Simulation summary

* Zn₅CdS₂Se₄ (space group P1): optB88-vdW hole mass (harmonic mean over directions) 0.252 m_e
* Fr₃ScF₆ (space group I4/m): r2SCAN+D3(BJ) hole mass (harmonic mean over directions) 3.518 m_e